1. NiAlSn in F-43m, 119Sn Mössbauer spectrum: DFT-r2SCAN δ(Sn) relative to CaSnO3 or SnO2 1.54 mm/s, quadrupole splitting (QS) at the Sn site 0.00 mm/s
2. V2RhPd2 in I4/mmm, No. 139: DFT-r2SCAN principal component of the electric field gradient at the palladium site 3.95 ×10²¹ V/m², palladium electric field gradient (EFG) asymmetry parameter 0.01, abs(CQ) for Pd 63.1 MHz, highest NQR transition frequency for Pd 18.9 MHz
3. SrAg6Zn2 in P4/mmm, No. 123: DFT-r2SCAN abs(CQ) for Zn 10.2 MHz, highest NQR transition frequency for Zn 3.05 MHz
4. ZrNb2Rh5 in Pbam: DFT-r2SCAN color coordinate L* 80, redness (a*) 2, yellowness (b*) -2, metric chroma C*ab 3